First-principles data

formula  symmetry  case  functional  remark  result
Rh4Fe5Ge  C2/m  -  r2SCAN  -  formation energy -0.26 eV per atom
Lu2SrO4  Cmcm  -  Boltzmann equation in r²SCAN  -  share of the lattice thermal conductivity that is tunnelling between modes at 300 K by the Boltzmann equation in r2SCAN 3.70 %; ratio of the best direction's lattice thermal conductivity to the worst's at 300 K by the Boltzmann equation in r2SCAN 1.96; lattice thermal conductivity in its worst direction at 300 K by the Boltzmann equation in r2SCAN 6.34 W/(m K); mean width of the phonons, as a share of their frequency, at 300 K by the Boltzmann equation in r2SCAN 1.93 %; mean lattice thermal conductivity in r2SCAN at 300 K 8.9 W/(m K)
Mg3Sn2O7  Cmc21  -  r²SCANh  -  theoretical least direct gap 4.34 eV; density 5.35 g/cm³; energy above competing phases 71 meV/atom
Hf3Y4O12  P-1  -  r2SCAN  -  electronic permittivity by r2SCAN 4.08
HgMg2Te3  Cc  -  r²SCAN with the gap of HSE06, with independent particles  -  highest principal refractive index at 1550 nm 2.62
Ru3AlSi2  Pmma  -  r2SCAN  -  shear modulus 127 GPa; Young's modulus 327 GPa
Hf3C2O  C2/m  -  r²SCAN+rVV10  -  width of the hyperbolic range of photon energy 0.00 eV; chroma C* 28; lightness L* 74; redness a* 6; yellowness b* 27; least plasma energy over polarisations 3.95 eV
zinc-blende GaBi  F-43m  gap: HSE06  Meep, on r²SCAN+rVV10  -  mask's difference in best focus between two pitches 16.3 nm; contrast of the mask's dense lines 92.5 %
HgCu2SiSeS3  Cm  (11-1)-oriented surface  r2SCAN  -  surface energy 0.43 J/m²
CuGe2As3  Cc  (11-1)-oriented surface  PBEsol  -  surface energy 0.69 J/m²
PbAl2O7B2  R32  -  Boltzmann equation in the hybrid HSE06  -  share of the lattice thermal conductivity that is tunnelling between modes at 300 K by the Boltzmann equation in HSE06 18.00 %; ratio of the best direction's lattice thermal conductivity to the worst's at 300 K by the Boltzmann equation in HSE06 1.58; lattice thermal conductivity in its worst direction at 300 K by the Boltzmann equation in HSE06 1.50 W/(m K); mean width of the phonons, as a share of their frequency, at 300 K by the Boltzmann equation in HSE06 4.60 %; mean lattice thermal conductivity in HSE06 at 300 K 2.07 W/(m K)
Pb2HgSb2  R-3m  (10-11)-oriented surface  r²SCAN+rVV10  perhaps lowered by a distortion  surface energy 0.47 J/m²
Fe3Al2Ge  P-3m1  j: 1.2, double counting: fixed, bands: r2scan, kelvin: 600, wavelength: 5000  r²SCAN+DMFT at 600 K with J = 1.2 eV and a fixed double counting, paramagnetic, from the conductivity under 0.5 eV  -  plasma energy of the conductivity under 0.5 eV by DMFT 4.14 eV
La3GaSe6  Cmc21  temperature: 300  Boltzmann equation in PET-MAD, on a structure that the potential relaxed and DFT didn't  -  mean lattice thermal conductivity at 300 K by the Boltzmann equation in a learned potential 1.62 W/(m K); lattice thermal conductivity in its best direction at 300 K by the Boltzmann equation in a learned potential 1.82 W/(m K); lattice thermal conductivity in its worst direction at 300 K by the Boltzmann equation in a learned potential 1.38 W/(m K); ratio of the best direction's lattice thermal conductivity to the worst's at 300 K by the Boltzmann equation in a learned potential 1.32; mean lattice thermal conductivity with one isotope of each element at 300 K by the Boltzmann equation in a learned potential 1.63 W/(m K); mean width of the phonons, as a share of their frequency, at 300 K by the Boltzmann equation in a learned potential 1.69 %
Cu2MoO5  C2/m  -  r²SCAN+U  -  theoretical band gap 1.74 eV
TlZnGd  P6_3/mmc  -  r2SCAN  -  density 10.16 g/cm³; energy above competing phases 40 meV/atom; cohesive energy 2.91 eV/atom; states at Fermi level 0.45 per eV per atom
Ba3Si4P6  P2_1/m  -  r²SCAN+rVV10  -  shear modulus 36 GPa; Young's modulus 89 GPa
Ta5GeSi2  I4/mcm  -  r2SCAN  -  bulk modulus 225 GPa
orthorhombic Cu8SiS6  -  -  HSE06  -  highest vibration at Γ, without the longitudinal shift, in HSE06 581 cm⁻¹; scattering efficiency of the strongest Raman line between 150 and 450 cm⁻¹ in HSE06 589.2 10⁻⁹ per cm and steradian; scattering efficiency of all the Raman lines between 150 and 450 cm⁻¹, longitudinal ones aside, in HSE06 1585.7 10⁻⁹ per cm and steradian; share of the strongest Raman line between 150 and 450 cm⁻¹ in the spectrum's area, in HSE06 21 %; strongest Raman line between 150 and 450 cm⁻¹ in HSE06 437 cm⁻¹
WTiSe  P4/nmm  -  r2SCAN  -  density 9.56 g/cm³; energy above competing phases 112 meV/atom; cohesive energy 5.80 eV/atom; states at Fermi level 0.55 per eV per atom
Al2Co3Si  P-3m1  -  r2SCAN  -  largest atomic moment 0.66 μB; magnetisation 0.26 T; size of the spin polarisation at Fermi level 55 %; lead of parallel spins over the best other order 9 meV per magnetic atom
Cr3AlCa6Si6O24  C2/c  -  r²SCAN+U  -  free path beyond which half of the heat is carried at 300 K by the Boltzmann equation in r2SCAN+U 68.0 nm; share of the heat-carrying phonons' scattering that is by four-phonon collisions at 300 K by the Boltzmann equation in r2SCAN+U 2.8 %
Ga2Ca3P4  C2/c  -  Boltzmann equation in r²SCAN  -  share of the lattice thermal conductivity that is tunnelling between modes at 300 K by the Boltzmann equation in r2SCAN 13.49 %; ratio of the best direction's lattice thermal conductivity to the worst's at 300 K by the Boltzmann equation in r2SCAN 1.31; lattice thermal conductivity in its worst direction at 300 K by the Boltzmann equation in r2SCAN 1.78 W/(m K); mean width of the phonons, as a share of their frequency, at 300 K by the Boltzmann equation in r2SCAN 2.82 %; mean lattice thermal conductivity in r2SCAN at 300 K 2.12 W/(m K)
Al4MnCdS8  P-4  temperature: 300, mass of: Cd, mass: 65.4  Boltzmann equation in r²SCAN+rVV10, with Cd's mass set to 65.4  -  mean width of the phonons, as a share of their frequency, at 300 K by the Boltzmann equation in r2SCAN, with one element's mass changed 0.90 %; share of the lattice thermal conductivity that is tunnelling between modes at 300 K by the Boltzmann equation in r2SCAN, with one element's mass changed 2.00 %; share of the heat-carrying phonons' scattering that is by four-phonon collisions at 300 K by the Boltzmann equation in r2SCAN, with one element's mass changed 10.0 %; free path beyond which half of the heat is carried at 300 K by the Boltzmann equation in r2SCAN, with one element's mass changed 114.6 nm
SnMgSr  Pnma  -  r2SCAN  -  density 4.31 g/cm³; energy above competing phases -76 meV/atom; cohesive energy 2.92 eV/atom; states at Fermi level 0.02 per eV per atom
CeSiBO5  P3_1  -  r²SCAN+rVV10  -  bulk modulus 158 GPa
SnNbTi2  Cmcm  -  r2SCAN  -  shear modulus 61 GPa; Young's modulus 159 GPa
Zn4P6S18  C2/m  -  r²SCAN+rVV10  -  density 2.72 g/cm³; energy above competing phases -7 meV/atom; cohesive energy 3.43 eV/atom
Sr5Bi2O2  P4/mmm  -  derived from AMSET without the carriers' screening of phonons (r²SCAN's bands fitted to HSE06's, with spin-orbit coupling), and from the phonons' Boltzmann equation (r²SCAN)  -  peak figure of merit with electrons at 900 K for the lattice scaled from 300 K 0.3839
AlCd2AgS4  Pmn2_1  temperature: 600, bands: hse06, carriers: holes, doping: 19  perturbation theory (r²SCAN)  -  electronic permittivity, as AMSET was given it 5.3
NaGeTe2  P-1  (100)-oriented surface  r2SCAN  -  surface energy 0.18 J/m²
InGeSe  R-3m  -  HSE06 with spin-orbit coupling  -  inversion energy by HSE06 (negative if inverted) 0.52 eV; band gap by HSE06 with spin-orbit coupling 0.52 eV; topological band gap by HSE06 0.00 eV